Simulation summary

Compound & Case & Functional & Remark & Result \\
\hline
P substituting for Ti in amorphous Ti$_{42}$Si$_{8}$N$_{50}$ & mean across local environments, one per site & r²SCAN & a learned potential made the glass & Bader charge of P 1.92 e; P Bader volume 10.2 Å3; μ(P) 0 μ_B; NN distance around P 1.68 Å \\
bare (111)-oriented palladium surface & O atom (bonded to Mo) of intact adsorbed MoO2Cl2, areal coverage of 0.95 per square nanometer & r2SCAN ΔSCF on r2SCAN+rVV10 geometries & not checked against measurements; at best metastable, as a reacted form is lower & BE(O 1s) + Φ(adsorbate-free surface) − BE(O 1s, O bonded to Mo in MoO$_{2}$Cl$_{2}$ gas) -3.79 eV; O 1s BE shift, initial-state part (adsorbate-free surface WF added, reference: O bonded to Mo in gas-phase MoO$_{2}$Cl$_{2}$) -0.76 eV; electronic relaxation part of the work-function-corrected oxygen 1s XPS shift vs. O attached to Mo in MoO$_{2}$Cl$_{2}$ vapour (Φ of the adsorbate-free surface added) -3.03 eV \\
amorphous SiO$_{2}$ surface at a coverage of 4.1 OH per nm² & surface O atom (bonded to Si, and to Si of the adsorbate; 0.4 Å below the adsorbate-free surface's top heavy atom) beside the adsorbed product of the step O-Si(OMe)3* + H2O → O-Si(OH)(OMe)2* + MeOH (earlier: Si(OMe)4 binds at O-H and loses OMe as MeOH), areal coverage of 0.69 per square nanometer & PBEsol ΔSCF on r2SCAN+rVV10 geometries & its lab check passed, but had no case like this; one small patch, and a learned potential made the glass; the surface is metastable, as it has a lower form; the product may have lower forms & binding energy E$_{b}$ of the oxygen 1s level with respect to the vacuum level of the surface without adsorbates (calibrated to one measured line) 538.01 eV; O 1s BE shift from the substrate signal -0.15 eV \\
amorphous indium zinc oxide (In:Zn = 5:1 in atomic ratio) with interstitial hydrogen & structure 3, 174 atoms per cell & HSE06 (relaxed in HSE06) & a learned potential made the glass; the activation energy is too high, to judge by measurements; corrected for the glass's own relaxation & long-range E$_{m}$ from the lowest-energy site in the +1 charge state 1.10 eV \\
bare (111)-oriented silver surface & ordered monolayer of the phosphonic acid C18H39O3P (R-PO(OH)2 → RPO3* + H2, R = octadecyl), grafting density 3.47 molecules/nm², 1 per simulation cell & rev-vdW-DF2 & not checked against measurements & ΔE$_{rxn}$ per molecule (vs uncoated surface + gas, negative if favourable) -1.29 eV; monolayer formation energy per unit area from the uncoated surface and the gas (negative if favourable) -4.5 eV/nm²; Φ$_{bare}$ 4.76 eV \\
Al(CH$_{3}$)$_{2}$ on the Al/Sc-terminated (111) surface of Al$_{3}$Sc at an initial Cl coverage of 8.6 atoms nm⁻² & surface cell area 1.16 nm² & RPBE//rev-vdW-DF2 & the same calculation in rev-vdW-DF2 missed its lab check on clean surfaces; the layer rearranges into a higher form than its reference, and a lower one may exist; it binds differently on the clean surface & change in adsorption energy relative to the clean surface (positive = weaker binding) 0.07 eV \\
clean rutile TiO$_{2}$(110) & ordered monolayer of the alcohol C8H18O (R-OH → RO* + H*, R = octyl, H* on a surface anion), grafting density 2.61 molecules/nm², 1 per simulation cell & rev-vdW-DF2 & this kind of calculation missed its lab check; sensitive to the slab's thickness & monolayer thickness (top atom of the uncoated surface to top atom of the molecules, excluding H) 5.6 Å \\
initially bare Si(100), with buckled dimers (p(2×2)), then modified (added Cl: 10.2 per nm²) & recoil ejection of Cl from the surface, kick along the outward normal to the Cl atom, which has 1 Cl-Si bond to the surface and is outermost, 1.18 nm² cell at 0 K & HSE06 on r2SCAN geometries & the same calculation in r2SCAN missed its lab check on differences between elements' cohesive energies & unrelaxed removal energy of neutral Cl (all atoms fixed) 4.30 eV \\
hexagonal GaN & vacancy on the gallium sublattice next to an arsenic dopant on a nitrogen site (VGa–AsN), charge -3, atom: N with 3 Ga at 1.84 to 1.86 Å, 2.2 Å from the defect & r2SCAN ΔSCF & such values missed their lab check & N 1s core-level binding energy shift from the defect-free crystal -2.56 eV; initial-state component of the nitrogen 1s XPS chemical shift, referenced to the defect-free host -2.54 eV; final-state contribution to the N 1s core-level shift relative to the perfect crystal -0.02 eV \\
baddeleyite-type HfO$_{2}$ & vacancy on the oxygen sublattice next to a niobium dopant on a hafnium site (VO–NbHf), charge +2, spin 1/2, on the O site with 3 Hf at a mean 2.08 Å, about C1 symmetry, nucleus: Hf with 7 O at 2.04 to 2.27 Å, 3.42 Å from the atom with the most spin & HSE & hardly checked against measurements for such a metal; the isotropic part lacks core polarization & ¹⁷⁷Hf principal hyperfine coupling constant (smallest in magnitude) 10.7 MHz; ¹⁷⁷Hf principal hyperfine coupling constant (middle by magnitude) 11.2 MHz; largest-magnitude principal value of the ¹⁷⁷Hf hyperfine tensor 12.3 MHz \\
short-circuited metal-insulator-metal stack (metal: Nb(111), insulator: wurtzite Al$_{0.67}$Sc$_{0.33}$N(0001)) & 8 cation planes thick, ordered alloy with zigzag chains of the rarer cation, bcc Nb strained to fit the film, abrupt single-domain model, at the interface that the polarization points toward & r2SCAN+rVV10 & not checked against measurements; the electrode is strained by up to 5.3% & out-of-plane separation Δz between the film's outermost cations and the electrode's terminating plane 2.12 Å; interface-plane rumpling on the electrode side 0.03 Å; total Bader charge in the interface-side half of the electrode slab -1.19 e/nm²; mean Bader charge on the outermost nitrogen atoms of the film -2.23 e; maximum height of the film's N atoms above its outermost cation plane -0.06 Å \\
In-Zn-O in the amorphous phase (In:Zn at. ratio 1:2) & 11 O atoms (those within 4 Å of the defect) at an O vacancy (charge +2; the missing O was bonded to 1 In and 3 Zn; nearest metals Zn at 1.6 Å, Zn at 2.2 Å, Zn at 2.2 Å, In at 3.2 Å and In at 3.3 Å) & r²SCAN & not checked against measurements; a learned potential made the glass; includes a lasting rearrangement of the glass; without the cell's charged background, about 0.2 eV higher per unit of positive charge & mean initial-state ΔE$_{B}$(O 1s) relative to the same atoms with no defect 0.04 eV \\